First-principles data

## C6NH6Br3 in P21/m, S substituting for Br (site 1 of 3), 1 in 6
rev-vdW-DF2 results
computed widest gap near the Fermi level: 2.459 eV
computed gap between filled and empty levels: 0.407 eV

## CaHf4O12Sr3 in Pm, chlorine replacing oxygen (site 2 of 8), 1/24 substitution
r2SCAN+D3(BJ)-ATM results
computed widest gap near the Fermi level: 4.751 eV
computed gap between filled and empty levels: 0.000 eV

## HgMg3Se4 in P-43m, thallium replacing mercury, 1/4 substitution
DD-RSH-CAM results
computed widest gap near the Fermi level: 1.335 eV
computed gap between filled and empty levels: 0.619 eV
net spin moment of the cell: 1 μB
largest spin moment on one atom: 0.237 μB

## InMg2N4Sb in Pmn21, silver replacing magnesium, 1/16 substitution
r2SCAN+rVV10 results
computed widest gap near the Fermi level: 0.639 eV
computed gap between filled and empty levels: 0.197 eV

## ilmenite-type nickel titanium oxide, iridium replacing titanium, 1/8 substitution
LDA+U results
remark: not the ground state
computed widest gap near the Fermi level: 1.403 eV
computed gap between filled and empty levels: 0.000 eV

## Al2AsP in C2, neutral arsenic-on-aluminum antisite defect (next to 1 As and 3 P), supercell of 36 atoms
DFT-LDA results
computed widest gap near the Fermi level: 0.257 eV
computed gap between filled and empty levels: 0.000 eV

## Al3BGa2N6 in R3, neutral aluminum-on-boron antisite defect, supercell of 48 atoms
B3LYP results
computed widest gap near the Fermi level: 5.413 eV
computed gap between filled and empty levels: 5.413 eV

## AlMgRhZr in F-43m
GGA-PBEsol results
computed widest gap near the Fermi level: 0.587 eV
computed gap between filled and empty levels: 0.587 eV